DFT results

[HISS] Au₇Ga₂Zn₂ [Imm2, No. 44]: calculated band gap = 0.00 eV
[MACE-MPA-0 (machine-learned potential)] B₃FeMn [Cmcm, No. 63] (remark: without LO-TO splitting): highest zone-center phonon = 826 cm-1
[AM05] alpha-Sn [Fd-3m], Nb substituting for Sn, 1 in 32 (remark: doubtful: it includes the strain energy of another functional's geometry): substitution energy = 3.50 eV
[SCAN+rVV10] Mn₄TaZn [F4̄3m, No. 216], neutral Zn_Ta center, 24-atom cell (remark: doubtful): density of states within about 0.4 eV of the Fermi level = 0.900 states/eV per atom, net spin moment of the cell = 14.92 μB, largest spin moment on one atom = 1.207 μB
[PBEsol+DMFT] perovskite LaNiO₃ [R3̄c, No. 167]: largest lasting moment of a d shell in the paramagnet = 0.575 μB, largest instantaneous moment of a d shell = 1.355 μB
[DFT-PBEsol] AlCu₆Mg [P6̄m2, No. 187], neutral Vac_Cu center (site 1 of 2), 24-atom cell, from the pure elements: formation energy = 0.89 eV
[DFT-HSE06] CaIrLaZn [C2, No. 5]: volume = 25.0 Å³/atom
[HSEsol] Mn₃Rh, (111)-oriented film, about 8 Å thick, with Fe for the outermost Mn (remark: doubtful: the cells may be in different spin or electronic states, so their differences needn't come from the stated change): density of states within about 0.2 eV of the Fermi level = 0.398 states/eV per atom
[DFT-r2SCAN] C₄RuSr₃(010) [C2/m, No. 12], 7.5 Å film: work function = 2.51 eV
[rev-vdW-DF2] Au₄Ba₃ [R3̄, No. 148], neutral Vac_Au center (site 3 of 3), 28-atom cell: density of states within about 0.4 eV of the Fermi level = 0.553 states/eV per atom
[DFT-PBEsol] Fe₂RuZr₃ [P4/mmm, No. 123], neutral Vac_Zr center (14-fold site), 24-atom cell: mean outward shift of the defect site's first shell of neighbours = -0.002 Å, largest shift of a host atom = 0.261 Å
[DFT-r2SCAN] Cu₇Ni₂ [P6̄2m, No. 189], neutral Vac_Cu center (11-fold site), 27-atom cell, Ni-rich: formation energy = 0.92 eV